Calculated properties

Calculations on the neutral Na vacancy in NaPoSe$_{2}$ (space group I4$_{1}$/amd) (32 atoms per supercell) with DFT-r2SCAN yield a density of states within about 0.4 eV of the Fermi level of 0.196 states/eV per atom.
With DFT-r2SCAN, we obtain for Ca3MgN (space group Pm-3m) a density of states within about 0.4 eV of the Fermi level of 0.625 states/eV per atom.
With DFT-HSE06, we obtain for Se substituting for Sb in In5NAs3Sb (space group R3m) (1 in 4) a density of states within about 0.4 eV of the Fermi level of 0.055 states/eV per atom.
With r2SCAN-L, we obtain for W incorporated on the Sn sublattice (5-fold site) in ZrSnS$_{3}$Se (space group P1) (substituted fraction x = 1/4) a density of states within about 0.4 eV of the Fermi level of 0.180 states/eV per atom.